{"formula": "SrSiAsP", "sg": "I2_12_12_1", "xc": "DFT-HSE06", "average electron effective mass [mₑ]": 0.39}
{"formula": "geikielite (MgTiO3)", "sg": "R-3", "case": "-2.4% uniaxial strain along [1-100]", "xc": "N12", "direction-averaged optical dielectric constant": 4.672, "directionally averaged long-wavelength refractive index": 2.162, "experiment": "unstrained MgTiO3 (geikielite (hexagonal), R-3): refractive index = 2.19 (mean index)"}
{"formula": "NiLaCa2", "sg": "P4mm", "xc": "DFT-r2SCAN", "mean density of states in a window of roughly ±0.2 eV centred on EF [states/eV per atom]": 0.898, "Fermi velocity averaged over the Fermi surface [10⁵ m/s]": 2.800, "Drude plasma energy ħω_p averaged over directions [eV]": 3.034, "ωp (basal plane) [eV]": 3.142, "c-axis unscreened plasma energy [eV]": 2.804, "direction-averaged ρλ [10⁻¹⁶ Ω m²]": 20.95}
{"formula": "TiBaP2S8", "sg": "P-3", "xc": "PET-OMat-S+D3(BJ) (machine-learned potential)", "average volume per atom [Å3/atom]": 21.0}